Calculated properties

* CuAl5, (110) film, about 9 Å thick ({111} on the underlying cubic axes): LDA (remark: doubtful) density of states within about 0.2 eV of the Fermi level 0.438 states/eV per atom
* YSc2Pd4In (space group R-3m): r2SCAN volume 19 Å³ per atom
* Ti4Co(100) surface (space group I4/m), 14.0 Å thick: r2SCAN mean distance to the nearest neighbour 2.516 Å, distance between the film's outermost nuclei 13.14 Å, shortest distance between two atoms 2.404 Å
* Y3VPd12 (space group P4/mmm), neutral yttrium antisite on the palladium site (site 2 of 5), 32-atom host supercell: r2SCAN mean outward shift of the defect site's first shell of neighbours 0.069 Å, largest shift of a host atom 0.119 Å